PBEsol on HSE06 geometries run on monoclinic HfO2 in P2_1/c, Sn_Hf-N_i, charge 0, spin 1/2, about C1 symmetry, nucleus: O with 1 N at 1.32 Å and 2 Hf at 2.15 to 2.48 Å, part of the defect, 1.32 Å from the atom with the most spin finished: ¹⁷O Fermi contact term = -17.2 MHz, A_dip(¹⁷O) (A∥ = A_iso + 2A_dip) = -60.3 MHz, quadrupolar coupling constant χ of oxygen-17 = -9.31 MHz, Voronoi spin population of the atom = 0.351 electrons
HSE06 run on O vacancy capturing one H in amorphous In-Ge-O (In:Ge = 5:1), averaged over 3 sites coordinated by 2 In and 1 Ge, E_F at the CBM, referenced to ½O2 and ½H2 (remark: a learned potential made the glass; not checked against measurements) finished: energy required to form the defect in charge state +1 = 2.53 eV